First-principles data

crystal, symmetry, case, method, remark, minimum Pt–N interatomic distance in charge state 0 [Å], platinum displacement from the lattice site in the 0 charge state [Å]
α-Si3N4, P31c, "Pt on Si's site, on the 6c site with 4 N neighbours at a mean 1.74 Å", r²SCAN, this charge state isn't settled, 1.88, 0.39